DFT results

* monoclinic CuCrW2O8 (space group C2/c): r2SCAN + SOC magnetic anisotropy constant K 0.091 MJ/m³, anisotropy energy E_ani 0.074 meV per magnetic atom
* rhombohedral PtS2 (platinum(IV) sulfide) (space group R-3m): r2SCAN+rVV10 and r2SCAN polaron-renormalized hole effective mass 1.5 m_e
* Ti3O3N2 (space group Cmcm), S on N's site, in equilibrium with the phases into which the crystal would decompose: r2SCAN with HSE06 band edges (remark: further charges may be stable) formation energy (charge +1, Fermi level at VBM) -0.41 eV
* tetragonal MnPt5Sn (space group P4/mmm): r2SCAN + SOC magnetic anisotropy constant K 2.44 MJ/m³, anisotropy energy E_ani 1.8 meV per magnetic atom, anisotropy field 14 T, κ (magnetic hardness) 4.04, theoretical maximum energy product 37 kJ/m³
* monoclinic La2AlN3 (space group C2/c): r2SCAN + SOC undoped electrical conductivity over relaxation time along the best-conducting direction at 900 K 4.8e-05 ×10¹⁸ per Ω m s, undoped electrical conductivity over relaxation time along the second principal axis at 900 K 4.5e-05 ×10¹⁸ per Ω m s, intrinsic conductivity per relaxation time σ/τ at 900 K along the least conductive axis 2.8e-05 ×10¹⁸ per Ω m s
* tetragonal MgCoRh2 (space group P4/mmm): r2SCAN + SOC mL(Rh) with spins along the c direction 0.074 Bohr magnetons, Co orbital moment for magnetization along the a axis 0.074 Bohr magnetons, Rh orbital moment for magnetization along the a axis 0.066 Bohr magnetons
* CaB2S4 (space group Pbcn), at 300 K: r2SCAN lattice thermal conductivity κL in the a direction 0.93 W m⁻¹ K⁻¹, lattice contribution to the b-axis thermal conductivity 3.2 W m⁻¹ K⁻¹, c-axis lattice thermal conductivity 0.83 W m⁻¹ K⁻¹
* tetragonal Co2NiPdN (space group P4/mmm): r2SCAN + SOC mL(Co) with spins along the c direction 0.038 Bohr magnetons, mL(Pd) with spins along the c direction 0.023 Bohr magnetons
* rhombohedral YAuAl4Si2 (space group R-3m): r2SCAN principal EFG component Vzz at the Au site 7.64 ×10²¹ V/m², ηQ(Au) 0.00, magnitude of CQ(Au) 101 MHz, max. NQR freq. (Au) 50.5 MHz
* tetragonal Ca2PdAuN (space group P4/mmm): r2SCAN principal EFG component Vzz at the Au site -5.74 ×10²¹ V/m², ηQ(Au) 0.00
* trigonal Ba3YIr2O9 (space group P-3m1): HSE06 calculated direct gap Eg^dir 0.55 eV
* cubic Ra2AmOsO6 (space group Fm-3m), 189Os Mössbauer effect: r2SCAN quadrupole coupling eQV_zz at the Os site 5.00 mm/s, principal EFG component Vzz at the Os site 7.02 ×10²¹ V/m², ηQ(Os) 0.00
* monoclinic Sr2Sn3O8 (space group C2/m), hole carriers: HSE06 + SOC thermopower at 900 K for a doping level of 1e+18 cm⁻³ 842 uV/K, thermopower at 900 K for a doping level of 1e+19 cm⁻³ 644 uV/K, thermopower at 900 K for a doping level of 1e+20 cm⁻³ 446 uV/K, thermopower at 900 K for a doping level of 1e+21 cm⁻³ 250 uV/K
* tetragonal MnF2(110) on a tetragonal InGaSb2(100) [zincblende (110)] substrate: r2SCAN+rVV10 with HSE06 band edges ΔEv (film relative to the substrate) -2.49 eV, ΔEc (film relative to the substrate) 2.23 eV
* Pt2AgAu (space group P4mm), 197Au Mössbauer spectrum: r2SCAN Au Mössbauer ΔEQ 0.28 mm/s, principal EFG component Vzz at the Au site 2.68 ×10²¹ V/m², ηQ(Au) 0.00
* Au2Al2Bi (space group I4/mmm), 197Au Mössbauer spectrum: r2SCAN Au Mössbauer ΔEQ -1.56 mm/s, principal EFG component Vzz at the Au site -14.7 ×10²¹ V/m², ηQ(Au) 0.00
* defect spinel Zn2Ti3O8, hole carriers: HSE06 + SOC peak τ-scaled power factor σS²/τ at 600 K 19 ×10¹⁰ W/(m K² s), peak τ-scaled power factor σS²/τ at 900 K 20 ×10¹⁰ W/(m K² s)
* monoclinic ordered Cd0.5Zn0.5Te (space group Cm): r2SCAN+rVV10 and r2SCAN polaron-renormalized hole effective mass 0.40 m_e
* orthorhombic La2FeN3 (space group Immm): r2SCAN + SOC orbital moment μL of Fe for spins parallel to [−0.05 1 0] 0.049 Bohr magnetons
* tetragonal Pd4PtAu (space group P4/mmm), 197Au Mössbauer effect: r2SCAN Au Mössbauer ΔEQ 0.15 mm/s, principal EFG component Vzz at the Au site 1.42 ×10²¹ V/m², ηQ(Au) 0.00
* CaMgHgPb (space group F-43m): r2SCAN formation energy relative to the convex hull 20 meV/atom
* face-centered cubic Au(111)/tetragonal NbAs(001): r2SCAN+rVV10 (remark: the work of separation and contact potential missed their lab checks) W_sep 1.64 J/m2, contact potential Vc 0.86 eV
* scheelite-type KTcO4 (space group I41/a), Mo on Tc's site, in the growth that favours it most: r2SCAN with HSE06 band edges (remark: further charges may be stable) formation energy (charge +1, Fermi level at VBM) 0.20 eV
* monoclinic ZnIrCl6 (space group C2): r2SCAN+rVV10 modulus of the Ir atomic spin moment with SO coupling 0.14 Bohr magnetons, total ms (with SOC) 0.27 μB per formula unit
* rhombohedral Tl2MgHgI6 (space group R3): r2SCAN+rVV10 magnitude of CQ(Hg) 449 MHz, max. NQR freq. (Hg) 225 MHz
* tetragonal CaIrSn5 (space group P4/mmm): r2SCAN magnitude of CQ(Ir) 166 MHz, max. NQR freq. (Ir) 83.2 MHz
* monoclinic Co2NiPd8 (space group C2/m): r2SCAN principal EFG component Vzz at the Co site 3.65 ×10²¹ V/m², ηQ(Co) 0.92, magnitude of CQ(Co) 37.1 MHz, max. NQR freq. (Co) 7.23 MHz, principal EFG component Vzz at the Ni site 2.49 ×10²¹ V/m², ηQ(Ni) 0.26
* trigonal AgCuCoF6 (space group P-31c): r2SCAN+U formation energy relative to the convex hull 18 meV/atom, density ρ 4.91 g cm⁻³
* monoclinic Ca5Ag (space group C2/m): r2SCAN resistivity × MFP, worst axis 34.1 ×10⁻¹⁶ Ω m²
* tetragonal Y4IrIn3 (space group P4/mmm), 193Ir Mössbauer effect: r2SCAN Ir Mössbauer ΔEQ 1.16 mm/s, principal EFG component Vzz at the Ir site 7.50 ×10²¹ V/m², ηQ(Ir) 0.00
* LaIrGe2 (space group Immm): r2SCAN principal EFG component Vzz at the Ir site -16.5 ×10²¹ V/m², ηQ(Ir) 0.93, magnitude of CQ(Ir) 325 MHz, max. NQR freq. (Ir) 184 MHz
* tetragonal FePd4PtP (space group P4/mmm): r2SCAN + SOC mL(Fe) with spins along the c direction 0.067 Bohr magnetons, mL(Pt) with spins along the c direction 0.079 Bohr magnetons, Fe orbital moment for magnetization along the a axis 0.065 Bohr magnetons, Pt orbital moment for magnetization along the a axis 0.071 Bohr magnetons